First-principles data

Within GGA-PBEsol, Ca incorporated on the Ga sublattice (CaGa) in L12 GaFe$_3$ (site fraction 1/8) is found to have an electronic DOS in a window of about ±0.4 eV centered on the Fermi energy of 0.735 states/eV per atom, a spin polarization P close to the Fermi level of -31.99 %, a total spin magnetic moment of the cell of 55.55 μB and a max. atomic spin moment m$_s$ of 2.393 μB. cubic V$_3$HfN$_4$ [No. 221] was studied in GGA-PBEsol, where its electronic DOS in a window of about ±0.4 eV centered on the Fermi energy equals 0.828 states/eV per atom. Li incorporated on the Au sublattice (LiAu) in orthorhombic AlAuTa$_2$ [No. 71] (site fraction 1/9) was studied in GGA-PBEsol, where its electronic DOS in a window of about ±0.4 eV centered on the Fermi energy equals 0.597 states/eV per atom. Ge incorporated on the Al sublattice (GeAl) in tetragonal Al$_2$CoFe [No. 123] (site fraction 1/16) was studied in GGA-PBEsol, where its electronic DOS in a window of about ±0.4 eV centered on the Fermi energy equals 0.774 states/eV per atom, its spin polarization P close to the Fermi level equals -28.44 %, its total spin magnetic moment of the cell equals 2.859 μB and its max. atomic spin moment m$_s$ equals 0.489 μB. Within GGA-PBEsol, a neutral Rh antisite on the Sn site (RhSn) in monoclinic Sn$_4$Rh [No. 12] (30 atoms per supercell) is found to have an electronic DOS in a window of about ±0.4 eV centered on the Fermi energy of 0.447 states/eV per atom. Within r²SCAN, Ba incorporated on the Sr sublattice (BaSr) (4-fold site) in orthorhombic Ag$_3$Sr$_5$ [No. 69] (site fraction 1/20) is found to have an electronic DOS in a window of about ±0.4 eV centered on the Fermi energy of 0.691 states/eV per atom. Neutral interstitial C (C$_{\mathrm{i}}$) in monoclinic Zr$_4$Hf$_3$N$_7$ [No. 12] (42 atoms per supercell) was studied in MGGAC, where its electronic DOS in a window of about ±0.4 eV centered on the Fermi energy equals 0.287 states/eV per atom. Within WC, orthorhombic AlInCu [No. 46] is found to have an electronic DOS in a window of about ±0.4 eV centered on the Fermi energy of 0.346 states/eV per atom. hexagonal Sc$_{10}$Sb$_3$Te$_3$ [No. 189] was studied in HSE, where its electronic DOS in a window of about ±0.4 eV centered on the Fermi energy equals 0.583 states/eV per atom. Within GGA-PBEsol, a neutral O interstitial in ScZrRuGa [P4mm] (32-atom cell) is found to have an electronic DOS in a window of about ±0.4 eV centered on the Fermi energy of 0.413 states/eV per atom. A neutral Ti antisite on the Ag site (TiAg) in tetragonal Al$_2$AgTi [No. 123] (32 atoms per supercell) was studied in GGA-PBEsol, where its electronic DOS in a window of about ±0.4 eV centered on the Fermi energy equals 0.609 states/eV per atom. K substituting for Ba (site 2 of 2) in Ba6NO3F2 [C2/m] (1 in 18) was studied in r²SCAN+SOC, where its electronic DOS in a window of about ±0.4 eV centered on the Fermi energy equals 0.161 states/eV per atom.